First-principles data

| Crystal | Symmetry | Case | Functional | Remark | Surface energy [J/m2] |
|---|---|---|---|---|---|
| Nb<sub>4</sub>RuTa<sub>4</sub> (001) surface | C2/m, no. 12 | - | r²SCAN | - | 2.78 |
| Hf2Be2In | P4/mbm | (210) surface | r²SCAN | - | 2.17 |
| CaMgSi | Pnma | (210) surface | PBEsol | - | 0.94 |
| Al<sub>2</sub>Ti (151) surface | Cmmm, no. 65 | - | r²SCAN | - | 1.85 |
| ordered MgGa<sub>1.75</sub>Al<sub>0.25</sub>SnN<sub>4</sub> (101) surface | I-4, no. 82 | - | r²SCAN | may be polar | 2.27 |
| InLaPd<sub>2</sub> (0001) surface | P6<sub>3</sub>/mmc, no. 194 | - | r²SCAN | - | 1.09 |
| Ca2AlNbO6 | P21/c | (11-1) surface | r²SCAN | - | 1.41 |
| eta-carbide-type OPd<sub>2</sub>Zr<sub>4</sub> (211) surface | - | - | PBEsol | - | 1.94 |
| BGe<sub>3</sub>V<sub>5</sub> (11-20) surface | P6<sub>3</sub>/mcm, no. 193 | - | r²SCAN | - | 2.08 |
| ZrVO4 | P2/c | (010) surface | r2SCAN+U+rVV10 | - | 1.15 |
| Cr<sub>3</sub>FeO<sub>8</sub>Zn<sub>2</sub> (02-21) surface | R-3m, no. 166 | - | r²SCAN | may be polar | 1.73 |
| Ag<sub>2</sub>GeHgS<sub>2</sub>Se<sub>2</sub> (110) surface | C2, no. 5 | - | r2SCAN+rVV10 | - | 0.43 |
| ordered Mg<sub>0.25</sub>Cd<sub>0.75</sub>S (100) surface | P-43m, no. 215 | - | r2SCAN+rVV10 | - | 0.77 |
| CoPd<sub>8</sub> (211) surface | I4/mmm, no. 139 | - | r²SCAN | - | 1.77 |
| ZrNb2Te6 | C2/m | (20-1) surface | r2SCAN+D4 | - | 0.09 |
| L12 GaPt<sub>3</sub> (221) surface | - | - | r²SCAN | - | 1.73 |
| spinel Ga<sub>2</sub>O<sub>4</sub>Zn (311) surface | - | - | r2SCAN+U | may be polar | 1.56 |
| Al<sub>5</sub>Mn (21-30) surface | P-62m, no. 189 | - | r²SCAN | - | 1.15 |
| Ac<sub>4</sub>Pt<sub>3</sub>Te (10-11) surface | P6<sub>3</sub>/mmc, no. 194 | - | r²SCAN | - | 0.87 |
| As<sub>4</sub>Se<sub>8</sub>Si (110) surface | F-43m, no. 216 | - | r2SCAN+rVV10 | perhaps lowered by a distortion | 0.27 |
| Ga2Ge2O7 | C2/c | (001) surface | r²SCAN | - | 1.13 |
| RhRu<sub>3</sub> (10-11) surface | P6<sub>3</sub>/mmc, no. 194 | - | r²SCAN | - | 3.12 |
| Ti5VRh6 | P4/mmm | (211) surface | r²SCAN | - | 2.28 |
| Eu3Ge5 | P-62m | (10-10) surface | r²SCAN | - | 0.75 |
| Mg<sub>4</sub>NiPb (001) surface | P4/nbm, no. 125 | treated as non-magnetic | r²SCAN | - | 0.55 |
| GePrSc (001) surface | I4/mmm, no. 139 | - | r²SCAN | - | 0.72 |
| Ni3Cu4Zn | C2/m | (31-1) surface | r²SCAN | - | 1.69 |
| GaNb<sub>3</sub>Si (221) surface | Cmmm, no. 65 | - | r²SCAN | - | 2.37 |
| In2Ge2O7 | Fd-3m | (111) surface | r²SCAN | may be polar | 1.65 |
| CsInF3 | Fm-3m | (110) surface | r²SCAN | - | 0.19 |
| HfTi<sub>2</sub> (30-31) surface | P6/mmm, no. 191 | - | r²SCAN | - | 2.16 |
| μ-phase Ni<sub>7</sub>Ta<sub>6</sub> (10-14) surface | - | - | r²SCAN | - | 2.80 |